compound  space group  case  theory  remark  result
tetragonal TaNb₂Si₂(100) surface  P4/mbm  13.4 Å film  MS-B86bl  -  density of states within about 0.2 eV of the Fermi level 0.531 states/eV per atom
tetragonal MnGe₂(101) surface  I4/mcm  13.2 Å film  r²SCAN+rVV10  -  density of states within about 0.2 eV of the Fermi level 0.465 states/eV per atom; spin polarisation near the Fermi level -8.98 %; largest spin moment on one atom 3.321 μB
orthorhombic MgZn₆Ga₂(010) surface  Immm  7.4 Å film  hybrid DFT (HSE06)  -  density of states within about 0.2 eV of the Fermi level 0.370 states/eV per atom
SrAu2AgZn2  P-3m1  (10-10) surface, 11.6 Å film  MS-B86bl  doubtful  density of states within about 0.2 eV of the Fermi level 0.386 states/eV per atom
orthorhombic Ta₃W₂Mo₃(010) surface  Immm  4.5 Å film  DFT-LDA  -  density of states within about 0.2 eV of the Fermi level 1.099 states/eV per atom
Sn2Se3  P-3m1  sheet, 2 layers  HSE12s  -  density of states within about 0.2 eV of the Fermi level 0.328 states/eV per atom
PoSe3  Im-3m  (001) surface, 8.8 Å film  SCAN+rVV10  -  density of states within about 0.2 eV of the Fermi level 0.661 states/eV per atom
tetragonal Mg₂Y₃Sc  P4/mmm  -  DFT (PBEsol)  -  density of states within about 0.2 eV of the Fermi level 1.454 states/eV per atom; shear modulus (Hill average) 20.59 GPa; Young's modulus (Hill average) 53.33 GPa; elastic constant C11 63.39 GPa; elastic constant C12 32.74 GPa; elastic constant C13 39.49 GPa